Calculated properties

* amorphous SiO2 with a methylated surface, used as a model of SiOCH, having 2.8 Si-CH3 and 1.4 OH per square nanometer, reaction OH* + phenol → OPh* + H2O, 1.45 nm² cell, gas at 10 Pa: transition-state theory on ωB97M-V//r2SCAN+rVV10 (remark: r2SCAN+rVV10 missed its lab check on sticking probabilities; one patch of a glass that a learned potential made; the slab may have a lower form; with estimated vibrations) log10 of the net turnover frequency in s⁻¹ at 150 °C, neglecting competing reactions -8.9, log10 of the net turnover frequency in s⁻¹ at 250 °C, neglecting competing reactions -7.5, log10 of the net turnover frequency in s⁻¹ at 350 °C, neglecting competing reactions -6.5, log10 of the net turnover frequency in s⁻¹ at 450 °C, neglecting competing reactions -5.8
* Mo native oxide, modeled as a-MoO3 with 4.1 OH/nm², reaction Ru(dmbd)(CO)3 → C9H9O3Ru* + H* (by C-H scission; Ru(dmbd)(CO)3 = tricarbonyl(2,3-dimethylbutadiene)ruthenium), 1.46 nm² cell, gas at 10 Pa: transition-state theory on HSE06-D3(BJ)//r2SCAN+rVV10 (remark: r2SCAN+rVV10 missed its lab check on sticking probabilities; a by-product's leaving isn't counted; an electron probably moves on adsorption; from a constrained structure, not a true saddle; one patch of a glass that a learned potential made; the product can fall back, so it assumes a further step that takes 1 s; with estimated vibrations) log10 of the net turnover frequency in s⁻¹ at 150 °C, neglecting competing reactions -7.0, log10 of the net turnover frequency in s⁻¹ at 250 °C, neglecting competing reactions -6.1, log10 of the net turnover frequency in s⁻¹ at 350 °C, neglecting competing reactions -7.2, log10 of the net turnover frequency in s⁻¹ at 450 °C, neglecting competing reactions -8.2
* Cu2O(100) slab with 5.6 bridge-bonded OH per nm² (native Cu oxide model), reaction [C4H9S]* + HfCl4 → Cl* + [C4H9S]HfCl3 at a full inhibitor layer of butanethiol (bound by BuSH + OH* → C4H9S* + H2O; 5.6 per nm²), 1.43 nm² cell, gas at 10 Pa: transition-state theory on r2SCAN+rVV10 (remark: not checked against measurements; from a constrained structure, not a true saddle; the final products' energy is unknown; with estimated vibrations) log10 of the net turnover frequency in s⁻¹ at 150 °C, neglecting competing reactions -38.6, log10 of the net turnover frequency in s⁻¹ at 250 °C, neglecting competing reactions -31.2, log10 of the net turnover frequency in s⁻¹ at 350 °C, neglecting competing reactions -26.2
* amorphous Al2O3 with 7.2 OH per nm², reaction O-H* + MoCl5 → O-MoCl4* + HCl at a full inhibitor layer of isopropanol (bound by iPrOH + OH* → C3H7O* + H2O; 3.6 per nm²), less one molecule per cell,, 1.11 nm² cell, gas at 10 Pa: transition-state theory on HSE06-D3(BJ)//r2SCAN+rVV10 (remark: not checked against measurements; one patch of a glass that a learned potential made; the slab has a lower form; with estimated vibrations) log10 of the net turnover frequency in s⁻¹ at 250 °C, neglecting competing reactions -0.2, log10 of the net turnover frequency in s⁻¹ at 400 °C, neglecting competing reactions -0.7, log10 of the net turnover frequency in s⁻¹ at 550 °C, neglecting competing reactions -1.0
* bare (111) face of copper, reaction Ru(tmm)(CO)3 → Ru(tmm)(CO)2* + CO* (Ru(tmm)(CO)3 = tricarbonyl(trimethylenemethane)ruthenium) at a full inhibitor layer of benzenethiol (bound by PhSH → C6H5S* + ½ H2; 5.4 per nm²), 1.48 nm² cell, gas at 10 Pa: transition-state theory on r2SCAN+rVV10 (remark: not checked against measurements; a surface atom is drawn up, over an unknown barrier; from a constrained structure, not a true saddle; the final products' energy is unknown; with estimated vibrations) log10 of the net turnover frequency in s⁻¹ at 150 °C, neglecting competing reactions -34.2, log10 of the net turnover frequency in s⁻¹ at 250 °C, neglecting competing reactions -27.8, log10 of the net turnover frequency in s⁻¹ at 350 °C, neglecting competing reactions -23.4
* bare Ru(0001), reaction [C6H6N]* + Ru(PhEt)(Et-chd) → [C6H6N]Ru(PhEt)* + Et-chd (Ru(PhEt)(Et-chd) = (1-ethyl-1,4-cyclohexadiene)(ethylbenzene)ruthenium) at a full inhibitor layer of aniline (bound by aniline → C6H6N* + ½ H2; 1.9 per nm²), 1.57 nm² cell, gas at 10 Pa: transition-state theory on optB88-vdW//r2SCAN+rVV10 (remark: not checked against measurements; a spectator ligand has slipped on or left its metal; from a constrained structure, not a true saddle; the true top may be higher; with estimated vibrations) log10 of the net turnover frequency in s⁻¹ at 150 °C, neglecting competing reactions -3.4, log10 of the net turnover frequency in s⁻¹ at 250 °C, neglecting competing reactions -2.8, log10 of the net turnover frequency in s⁻¹ at 350 °C, neglecting competing reactions -2.4
* Si0.5Ge0.5(100)-(2×1) with the dangling bond of each dimer atom saturated by one H, reaction Si-H* + BCl3 → Si-Cl* + BHCl2, 1.22 nm² cell, gas at 10 Pa: transition-state theory on r2SCAN+rVV10 (remark: this method missed its lab check on sticking probabilities; one random arrangement of the alloy; with estimated vibrations) log10 of the net turnover frequency in s⁻¹ at 150 °C, neglecting competing reactions -4.5, log10 of the net turnover frequency in s⁻¹ at 250 °C, neglecting competing reactions -3.5, log10 of the net turnover frequency in s⁻¹ at 350 °C, neglecting competing reactions -2.9, log10 of the net turnover frequency in s⁻¹ at 450 °C, neglecting competing reactions -2.4
* a-Si3N4 with an areal density of 4.3 per nm² for NH2 and 4.3 per nm² for NH, reaction N-H* + HfI4 → N-HfI3* + HI at a full inhibitor layer of acetic acid (bound by AcOH + NH2* → C2H3O2* + NH3; 4.3 per nm²), less one molecule per cell,, 1.16 nm² cell, gas at 10 Pa: transition-state theory on rev-vdW-DF2//r2SCAN+rVV10 (remark: not checked against measurements; its edge-sharing tetrahedra may be unusually reactive; one patch of a glass that a learned potential made; the slab has a lower form; with estimated vibrations) log10 of the net turnover frequency in s⁻¹ at 150 °C, neglecting competing reactions -5.9, log10 of the net turnover frequency in s⁻¹ at 250 °C, neglecting competing reactions -2.9, log10 of the net turnover frequency in s⁻¹ at 350 °C, neglecting competing reactions -2.6
* bare W(110), reaction MoO2Cl2 → MoO2Cl* + Cl* at a full inhibitor layer of 3-hexyne (bound by hexyne → C6H9* + ½ H2; 3.4 per nm²), 1.48 nm² cell, gas at 10 Pa: transition-state theory on rev-vdW-DF2//r2SCAN+rVV10 (remark: not checked against measurements; from a constrained structure, not a true saddle; the product can fall back, so it assumes a further step that takes 1 s; the top may be a constrained point on the way into the layer; with estimated vibrations) log10 of the net turnover frequency in s⁻¹ at 250 °C, neglecting competing reactions -3.1, log10 of the net turnover frequency in s⁻¹ at 400 °C, neglecting competing reactions -4.1, log10 of the net turnover frequency in s⁻¹ at 550 °C, neglecting competing reactions -5.9
* bare (110) face of molybdenum, reaction [C5H14NSi]* + Hf(NMe2)4 → NMe2* + [C5H14NSi]Hf(NMe2)3* (Hf(NMe2)4 = tetrakis(dimethylamido)hafnium) at a full inhibitor layer of (dimethylamino)trimethylsilane (bound by SiMe3(NMe2) → SiC5H14N* + ½ H2; 2.0 per nm²), 1.54 nm² cell, gas at 10 Pa: transition-state theory on rev-vdW-DF2//r2SCAN+rVV10 (remark: not checked against measurements; with estimated vibrations) log10 of the net turnover frequency in s⁻¹ at 150 °C, neglecting competing reactions -29.5, log10 of the net turnover frequency in s⁻¹ at 250 °C, neglecting competing reactions -25.1, log10 of the net turnover frequency in s⁻¹ at 350 °C, neglecting competing reactions -22.0
* bare TiN(100), reaction Ru(dmbd)(CO)3 → Ru(dmbd)(CO)2* + CO* (Ru(dmbd)(CO)3 = tricarbonyl(2,3-dimethylbutadiene)ruthenium) at a full inhibitor layer of 3-hexyne (bound by hexyne → C6H9* + ½ H2; 2.8 per nm²), 1.78 nm² cell, gas at 10 Pa: transition-state theory on r2SCAN+rVV10 (remark: not checked against measurements; an unconfirmed saddle; its electronic state is in doubt; the product can fall back, so it assumes a further step that takes 1 s; with estimated vibrations) log10 of the net turnover frequency in s⁻¹ at 150 °C, neglecting competing reactions -23.9, log10 of the net turnover frequency in s⁻¹ at 250 °C, neglecting competing reactions -22.4, log10 of the net turnover frequency in s⁻¹ at 350 °C, neglecting competing reactions -21.4
* hydroxylated monoclinic ZrO2(-111) facet bearing 4.5 bridging OH groups per square nanometer, reaction O-[C5H13O2Si]* + Ru(EtCp)2 → O-Ru(EtCp)* + [C5H13O2Si]EtCp* (Ru(EtCp)2 = bis(ethylcyclopentadienyl)ruthenium) at a full inhibitor layer of trimethoxy(propyl)silane (bound by Si(nPr)(OMe)3 + H* → SiC5H13O2* + CH4O; 2.3 per nm²), less one molecule per cell,, 1.33 nm² cell, gas at 10 Pa: transition-state theory on optB88-vdW//r2SCAN+rVV10 (remark: not checked against measurements; the product can fall back, so it assumes a further step that takes 1 s; with estimated vibrations) log10 of the net turnover frequency in s⁻¹ at 150 °C, neglecting competing reactions -42.9, log10 of the net turnover frequency in s⁻¹ at 250 °C, neglecting competing reactions -36.1, log10 of the net turnover frequency in s⁻¹ at 350 °C, neglecting competing reactions -32.7
* amorphous TiO2 with 4.1 OH per nm², reaction [C6H6N]* + Ru(tmm)(CO)3 → [C6H6N]Ru(tmm)(CO)2* + CO (Ru(tmm)(CO)3 = tricarbonyl(trimethylenemethane)ruthenium) at a full inhibitor layer of aniline (bound by aniline + OH* → C6H6N* + H2O; 2.7 per nm²), 1.46 nm² cell, gas at 10 Pa: transition-state theory on optB88-vdW//r2SCAN+rVV10 (remark: not checked against measurements; an unconfirmed saddle; one patch of a glass that a learned potential made; the separated products may be too high; with estimated vibrations) log10 of the net turnover frequency in s⁻¹ at 150 °C, neglecting competing reactions -10.3, log10 of the net turnover frequency in s⁻¹ at 250 °C, neglecting competing reactions -8.6, log10 of the net turnover frequency in s⁻¹ at 350 °C, neglecting competing reactions -7.4
* bare (110) face of tantalum, reaction MoOCl4 → MoOCl3* + Cl*, 1.23 nm² cell, gas at 10 Pa: transition-state theory on optB88-vdW//r2SCAN+rVV10 (remark: r2SCAN+rVV10 missed its lab check on sticking probabilities; a lower, reacted state exists; an upper limit; no saddle was found; other bonds change too) log10 of the net turnover frequency in s⁻¹ at 150 °C, neglecting competing reactions 4.2, log10 of the net turnover frequency in s⁻¹ at 250 °C, neglecting competing reactions 4.2, log10 of the net turnover frequency in s⁻¹ at 350 °C, neglecting competing reactions 4.1, log10 of the net turnover frequency in s⁻¹ at 450 °C, neglecting competing reactions 4.1
* amorphous HfO2 with 6.7 OH per nm², reaction O-H* + HfCp(NMe2)3 → O-Hf(C5H5)(NMe2)2* + HNMe2 (HfCp(NMe2)3 = (cyclopentadienyl)tris(dimethylamido)hafnium) at a full inhibitor layer of trichloro(propyl)silane (bound by Si(nPr)Cl3 + H* → SiC3H7Cl2* + HCl; 2.5 per nm²), less one molecule per cell,, 1.19 nm² cell, gas at 10 Pa: transition-state theory on r2SCAN+rVV10 (remark: not checked against measurements; a surface atom is drawn up, over an unknown barrier; from a constrained structure, not a true saddle; one patch of a glass that a learned potential made; the top may be a constrained point on the way into the layer; with estimated vibrations) log10 of the net turnover frequency in s⁻¹ at 150 °C, neglecting competing reactions -12.7, log10 of the net turnover frequency in s⁻¹ at 250 °C, neglecting competing reactions -11.6, log10 of the net turnover frequency in s⁻¹ at 350 °C, neglecting competing reactions -10.9
* amorphous WO3 with an OH density of 4.1 nm⁻², as a model of native W oxide, reaction MoF6 → MoF5* + F*, 1.46 nm² cell, gas at 10 Pa: transition-state theory on r2SCAN+rVV10 (remark: this method missed its lab check on sticking probabilities; from a constrained structure, not a true saddle; one patch of a glass that a learned potential made; the product can fall back, so it assumes a further step that takes 1 s; with estimated vibrations) log10 of the net turnover frequency in s⁻¹ at 150 °C, neglecting competing reactions -1.0, log10 of the net turnover frequency in s⁻¹ at 250 °C, neglecting competing reactions -3.3, log10 of the net turnover frequency in s⁻¹ at 350 °C, neglecting competing reactions -4.8, log10 of the net turnover frequency in s⁻¹ at 450 °C, neglecting competing reactions -5.9